Computed values

Task: estimate the LDA result for PtAg3 (Pm-3m) (compare: mixture).
Answer: LDA-calculated energy gap 0.00 eV

Q: What does LDA give for SrAg<sub>6</sub>Al<sub>4</sub>Ge<sub>2</sub>O<sub>12</sub> (C2/m) (compare: mixture)?
A: The LDA-calculated energy gap is 0.00 eV.